Computed values

diamond (C), (111) surface, film thickness: 18.5 Å, termination: H by DFT-PBEsol -> electron affinity 0.77 eV